DFT results

DD-PBE0 gives ZnIn₄P₄S (R3m) a calculated band gap of 1.2 eV. PET-OMat-S (machine-learned potential) gives Pd2AgAl (P4/mmm) an elastic constant C44 of 59.19 GPa, a Poisson's ratio (Hill average) of 0.333, a longitudinal speed of sound in a polycrystal of 4.521 km/s, a transverse speed of sound in a polycrystal of 2.262 km/s and an elastic Debye temperature of 303.1 K. PET-OMAD-S (machine-learned potential) gives RbMgInCl₆ (P312) a volume of 30 Å³ per atom. r2SCAN+rVV10 predicts that SnCdSeTe (P6₃mc) has a calculated band gap of 0.6 eV. HSE06 predicts that La₂Ag₂O₅ (C2/m) (-4.5% biaxial strain in (100), no Poisson relaxation) has a calculated band gap of 0.0 eV. PBEsol predicts that VNb₂W₃ (P4/mmm) has a density of states within about 0.2 eV of the Fermi level of 0.706 states/eV per atom. In the lab, HfSe2 (P-3m1) shows a band gap of 1.13 eV (n-type). HSE06+D3 predicts that HfSe2 (R-3m) (at 2 GPa) (remark: doubtful: two programs disagree under rev-vdW-DF2) has a calculated band gap of 0.8 eV. optB88-vdW gives Nb₆MoSn (Pm-3) a volume of 18 Å³ per atom. vdW-DF3-opt2 predicts that VRh (P2/m) (+2% biaxial strain in (001), no Poisson relaxation) has a density of states within about 0.2 eV of the Fermi level of 0.798 states/eV per atom, an energy relative to the unstrained cell of 17.99 meV/atom and a mean in-plane stress, positive in tension of 10.19 GPa. r2SCAN+D3(BJ) predicts that Sr₂CaMgO₄ (I-4m2) has a volume of 14 Å³ per atom. LDA predicts that TaS₂H (R3m) (remark: without LO-TO splitting) has a top optical phonon of 1540 cm⁻¹. rVV10 predicts that Te₄Sb₃AsCl₄ (Cm) has a lattice constant a of 12.64 Å, a lattice constant b of 8.355 Å, a lattice constant c of 9.409 Å, a density of 4.795 g/cm³, a mean distance to the nearest neighbour of 2.850 Å and a β of the conventional cell of 130.4 °.